DFT results

HSE06 predicts that a substitutional As impurity at the Te site (As_Te) in a sheet of MoTe2 (12.5% As doping) has a computed widest gap near the Fermi level of 0.525 eV, a computed gap between filled and empty levels of 0.483 eV, a net spin moment of the cell of 1 μB and a largest spin moment on one atom of 0.276 μB. WC gives a neutral Ba vacancy (V_Ba) in Ba2CuO2Br in R-3m, rhombohedral (simulation box of 24 atoms) a computed widest gap near the Fermi level of 2.598 eV and a computed gap between filled and empty levels of 0.118 eV.